r2SCAN ΔSCF run on cubic BAs (space group F4̄3m), B-site Be (BeB), charge -1, atom: B with 4 As at 2.06 to 2.08 Å, 3.4 Å from the defect (remark: such values missed their lab check, which had only other elements; one k-point can split like atoms by about 0.3 eV) finished: change in boron 1s binding energy from its perfect-crystal value = -0.44 eV, initial-state component of the boron 1s XPS chemical shift, referenced to the defect-free host = -0.45 eV, screening contribution to the B 1s binding-energy shift with respect to the pristine crystal = 0.01 eV
r2SCAN ΔSCF on r2SCAN+rVV10 geometries run on α-cristobalite SiO₂(101) with OSiMe3 and OH coverages of 2.4 and 2.4 nm⁻², B atom (in BH3; bonded to 3 H, and to C and Si of the surface) of reacted BH3 (turned into CH6B (with CH3 from the slab, on Si)), θ = 0.61 nm⁻² (remark: not checked against measurements; one of several forms of this termination; other products may be lower) finished: B 1s binding energy shift relative to B bonded to 3 H in gas-phase BH₃ = -3.75 eV, initial-state B 1s chemical shift referenced to B bonded to 3 H atoms in the free BH₃ molecule = -1.15 eV, final-state contribution to the B 1s core-level shift relative to B bonded to 3 H in gas-phase BH₃ = -2.60 eV
HSE06 ΔSCF on r2SCAN geometries run on 4H-SiC (space group P6₃mc), As–B defect pair (AsSi–BSi), 4H polytype, charge 0, on the Si site with 4 C at 1.88 to 1.89 Å and the Si site with 4 C at 1.89 to 1.90 Å, atom: B with 4 C at 1.76 to 1.77 Å, part of the defect (remark: such values missed their lab check, which had only other elements) finished: B 1s binding energy minus that of boron substituting for silicon in charge state -1 = 0.46 eV
r2SCAN ΔSCF run on periclase (MgO), B–Li defect pair (BMg–LiMg), charge 0, atom: B with 3 O at 1.40 to 1.43 Å, 2 Mg at 2.41 Å and 1 Li at 2.43 Å, part of the defect (remark: such values missed their lab check, which had only other elements) finished: B 1s binding energy minus that of boron substituting for magnesium in charge state +1 = -0.64 eV, initial-state contribution to the B 1s core-level shift relative to substitutional B on the Mg site in charge state +1 = -0.68 eV, final-state component of the B 1s CLS (vs. B_Mg with q = +1) = 0.04 eV